DFT results

At the r²SCAN+U level, wolframite-type MnMoO$_{4}$ (at 300 K) shows a lattice thermal conductivity of 4.8 W/(m K), an isotopically pure lattice thermal conductivity of 4.8 W/(m K), a lattice thermal conductivity in 100 nm grains of 3.9 W/(m K), a lattice thermal diffusivity of 1.7 mm²/s, an isochoric heat capacity of 2.73 MJ/(m³ K) and a heat capacity weighted anharmonic linewidth percent of frequency of 2.4.
According to DFT (r2SCAN), BaGa2O4 (Ama2) has a powder d of 1.39 pm/V, a largest d with pump and harmonic polarised alike of 2.27 pm/V and a Miller ratio of 0.126 pm/V.
At the HSE06 with spin–orbit coupling level, valence-band holes in normal spinel Li$_{2}$ZnCl$_{4}$ shows a Seebeck coefficient at 300 K (doping 1e+18 per cm³) of 714 μV/K, a Seebeck coefficient at 300 K (doping 1e+19 per cm³) of 516 μV/K, a Seebeck coefficient at 300 K (doping 1e+20 per cm³) of 320 μV/K and a Seebeck coefficient at 300 K (doping 1e+21 per cm³) of 139 μV/K.
At the DFT (r2SCAN) level, CdGa$_{4}$As$_{4}$Se (R3m) (at 300 K) shows a frequency below which heat is carried (50%) of 63 cm-1 and a frequency below which heat is carried (90%) of 117 cm-1.
At the DFT (r2SCAN) level, AgZn$_{2}$GaO$_{4}$ (I$\bar{4}$2m) (remark: without LO-TO splitting) shows a highest zone-center phonon frequency of 652 cm⁻¹.
According to DFT (r2SCAN), Cu$_{2}$In$_{2}$SiS$_{6}$ (Cc) has a mean longitudinal polar phonon of 24 meV.
According to r²SCAN+U, Ag$_{2}$CuFeF$_{7}$ (C2/c) has a rms displacement along one axis at 0 K (Ag) of 0.052 Å, a rms displacement along one axis at 0 K (Cu) of 0.045 Å, a rms displacement along one axis at 0 K (Fe) of 0.041 Å and a rms displacement along one axis at 0 K (F) of 0.071 Å.
According to HSE06 with spin–orbit coupling, electrons in BaZnO2 (Cmcm) has a highest power factor over relaxation time (300 K) of 2.4 ×10¹⁰ W/(m K² s), a highest power factor over relaxation time (600 K) of 8.2 ×10¹⁰ W/(m K² s) and a highest power factor over relaxation time (900 K) of 17 ×10¹⁰ W/(m K² s).
According to HSE06 with spin–orbit coupling, valence-band holes in YAg$_{3}$S$_{3}$ (R$\bar{3}$) has a Seebeck coefficient at 900 K (doping 1e+18 per cm³) of 733 μV/K, a Seebeck coefficient at 900 K (doping 1e+19 per cm³) of 535 μV/K, a Seebeck coefficient at 900 K (doping 1e+20 per cm³) of 338 μV/K and a Seebeck coefficient at 900 K (doping 1e+21 per cm³) of 150 μV/K.
At the r²SCAN+U level, MgWF$_{6}$ (R$\bar{3}$) shows a rms displacement along one axis at 298 K (Mg) of 0.104 Å, a rms displacement along one axis at 298 K (W) of 0.092 Å and a rms displacement along one axis at 298 K (F) of 0.134 Å.
According to r²SCAN+rVV10, BiSbTe (Pnma) has a mean phonon frequency of 87 cm-1, a Debye temperature of the mean phonon frequency of 167 K, a widest phonon gap of 7 cm-1, a zero point energy of 16.2 meV/atom and an isochoric specific heat at 298 K of 0.160 J/(g K).
At the r²SCAN+U level, Fe$_{2}$WO$_{6}$ (Pbcn) (at 600 K) shows a lattice thermal conductivity of 2.7 W/(m K), an isotopically pure lattice thermal conductivity of 2.7 W/(m K), a lattice thermal conductivity in 100 nm grains of 2.4 W/(m K), a lattice thermal diffusivity of 0.75 mm²/s, an isochoric heat capacity of 3.60 MJ/(m³ K) and a heat capacity weighted anharmonic linewidth percent of frequency of 6.0.